the reaction cyclo[CH2CH2CH2CH2CH2]* → cyclo[CH2CH2CH2CH2CH]* + H* on Ni(111)
functional: harmonic transition-state theory on RPBE//rev-vdW-DF2
log10 kb (s⁻¹ per site, unit coverages) at 300 °C: 11.1
log₁₀ of the surface reaction probability per collision from the gas phase at 300 °C: -14.5

CCHCHC(C)CC/Ir(211)
functional: optB88-vdW//rev-vdW-DF2
remark: the same calculation in rev-vdW-DF2 missed its lab check
formation energy with CH₄(g) and H₂(g) as reference states: 8.08 eV